First-principles data

## Ba2CuUO6 (space group I4/m)
r2SCAN+U results
density: 7.50 g/cm³
energy above competing phases: 22 meV/atom

## KBiF6 (space group P-31c)
r2SCAN meta-GGA results
density: 3.94 g/cm³
energy above competing phases: 18 meV/atom
cohesive energy: 3.42 eV/atom

## Ce3U2O10 (space group Immm)
r2SCAN+U results
density: 8.54 g/cm³
energy above competing phases: 15 meV/atom
states at Fermi level: 0.69 per eV per atom

## BiF5 (space group I4/mcm)
r2SCAN+D4 results
density: 7.61 g/cm³
energy above competing phases: 242 meV/atom
states at Fermi level: 0.16 per eV per atom
observed: BiF5 (I4/m): density 5.55 g/cm³ (298 K)

## B2 TiFe
GGA-PBE results
density: 6.68 g/cm³
energy above competing phases: -125 meV/atom
cohesive energy: 5.52 eV/atom
states at Fermi level: 0.23 per eV per atom
observed: density 6.5 g/cm³ (298 K, as-cast)

## CsZn4BiAs2 (space group P4/mmm)
r2SCAN+rVV10 results
density: 6.32 g/cm³
energy above competing phases: 59 meV/atom
cohesive energy: 2.28 eV/atom
states at Fermi level: 0.06 per eV per atom

## SrAlGe (space group P63/mmc)
r2SCAN meta-GGA results
density: 4.06 g/cm³
energy above competing phases: 15 meV/atom
cohesive energy: 3.63 eV/atom
states at Fermi level: 0.38 per eV per atom

## Pt2Si (space group P-62m)
GGA-PBE results
density: 15.56 g/cm³
energy above competing phases: 99 meV/atom
cohesive energy: 5.83 eV/atom
states at Fermi level: 0.20 per eV per atom
observed: density 16.271 g/cm³ (β, Fe2P type, X-ray density)

## KNi4Al2As2 (space group P4/mmm)
r2SCAN meta-GGA results
density: 5.41 g/cm³
energy above competing phases: 46 meV/atom
cohesive energy: 4.11 eV/atom
states at Fermi level: 0.55 per eV per atom

## LuOBr (space group R-3m)
r2SCAN+rVV10 results
density: 7.63 g/cm³
cohesive energy: 6.17 eV/atom

## LiRhTe4 (space group P21/c)
r2SCAN meta-GGA results
density: 6.90 g/cm³
energy above competing phases: 17 meV/atom
cohesive energy: 3.21 eV/atom
states at Fermi level: 0.12 per eV per atom

## RbPaSe3 (space group P63cm), spin-paired calculation
r2SCAN+rVV10 results
density: 5.40 g/cm³
cohesive energy: 4.66 eV/atom

## KNaSi8 (space group P3m1)
r2SCAN+rVV10 results
density: 1.99 g/cm³
energy above competing phases: 95 meV/atom
cohesive energy: 4.02 eV/atom

## NdMg3 (space group Fm-3m)
GGA-PBE results
density: 3.53 g/cm³
energy above competing phases: -34 meV/atom
states at Fermi level: 0.52 per eV per atom

## CuZnP2O7 (space group C2)
r2SCAN meta-GGA results
density: 4.22 g/cm³
energy above competing phases: 15 meV/atom
cohesive energy: 4.90 eV/atom

## NaMnCl3 (space group R3c)
r2SCAN+U+rVV10 results
density: 2.71 g/cm³
energy above competing phases: 17 meV/atom
observed: NaMnCl3 (ilmenite type, R-3): density 2.62 g/cm³ (293 K, immersion in toluene)